| crystal | space group | system | functional | cell volume per atom [A^3/atom] |
|---|---|---|---|---|
| Lu11AgTa4O28 | C2 | - | r2SCANh | 12.7 |
| Rh5Ge4 | R3 | - | DFT (PBEsol) | 14.7 |
| YLiRb2H6 | #225 | - | r2SCAN meta-GGA | 16.7 |
| Zn9Cu2Th | #141 | - | r2SCAN meta-GGA | 15.0 |
| Cs2ZnSnSe4 | I-42m | - | r2SCAN+rVV10 | 31.5 |
| Bi2LuNa3Te6 | #12 | - | r2SCAN+rVV10 | 31.6 |
| Sc8BaAs4Se6 | #10 | - | DFT (PBEsol) | 22.7 |
| Sc4Se3SCl4 | #35 | - | r2SCAN+D4 | 24.5 |
| yttrium monoxide | #166 | - | r2SCAN+rVV10 | 17.9 |
| GaCuCs2P2 | #84 | - | r2SCAN meta-GGA | 29.4 |
| SnGa2MgN4 | #121 | - | r2SCAN meta-GGA | 12.6 |
| Al2Pt5Er | #139 | - | r2SCAN meta-GGA | 15.6 |
| ZnCd4Rh4V | #65 | - | r2SCAN meta-GGA | 16.1 |
| SmCuAl3 | P4/nmm | - | r2SCAN meta-GGA | 18.5 |
| MnMg2N2 | #73 | - | r2SCAN+rVV10 | 11.9 |
| Bi4Li2I | #166 | - | r2SCAN+rVV10 | 30.6 |
| PdY | #62 | - | r2SCAN meta-GGA | 22.3 |
| ZrGa2Al | P4/mmm | - | r2SCAN meta-GGA | 17.0 |
| In14ScYO24 | #146 | no spin | r2SCAN meta-GGA | 12.8 |
| orthorhombic LuAP | - | - | r2SCAN meta-GGA | 9.9 |
| Ti5CN3 | #146 | - | DFT (PBEsol) | 10.4 |
| Co4EuKP4 | #65 | - | r2SCAN meta-GGA | 16.4 |
| Cu2Si2O5 | #37 | - | r2SCAN+U+rVV10 | 14.7 |
| CeTl2LiF6 | #225 | - | r2SCAN+U | 16.4 |